Crystal & Symmetry & Case & Method & Remark & Result \\
\hline
α-quartz SiO2 & P3221 & interstitial C, charge -1, spin 1/2, about C1 symmetry, nucleus: O with 2 Si at 1.62 to 1.63 Å, 2.76 Å from the atom with the most spin & r2SCAN on HSE06 geometries & - & ¹⁷O quadrupole coupling constant -4.81 MHz; local spin population from Voronoi analysis 0.014 electrons \\
a-InGaZnO$_4$ model prepared by cooling at 270 K/ps & - & Ga atom (bonded to 4 O; 2.89 Å from the defect) at an O vacancy (charge +2; the missing O was bonded to 1 In, 1 Ga and 1 Zn; nearest metals In at 2.6 Å, Zn at 2.7 Å, Zn at 2.8 Å, Ga at 2.9 Å and In at 3.1 Å) & r2SCAN meta-GGA & not checked against measurements; a learned potential made the glass; includes a lasting rearrangement of the glass; without the cell's charged background, about 0.2 eV higher per unit of positive charge; with the core hole its sign may differ & initial-state ΔBE(Ga 1s) vs. the Ga mean in the defect-free film 0.12 eV; initial-state ΔBE(Ga 1s) vs. the same atom without the defect 0.31 eV \\
gaseous GeHEt2⁺ & - & singlet, cation of: diethylhydridogermanium & ωB97X-D3(BJ) & - & Ge partial atomic charge (Hirshfeld) 0.71 e; partial charge (Hirshfeld) of the lone H on central Ge 0.00 e; net charge on each ethyl moiety from Hirshfeld population analysis 0.14 e \\
the reaction MoO(OH)Br2* → MoOBr2* + OH* on Mo(321) & - & - & harmonic transition-state theory on RPBE//rev-vdW-DF2 & further bonds break past the saddle & log10 k$_{fwd}$ (s⁻¹) at 200 °C 10.3; log10 k$_{fwd}$ (s⁻¹) at 300 °C 10.8; log10 k$_{fwd}$ (s⁻¹) at 400 °C 11.1 \\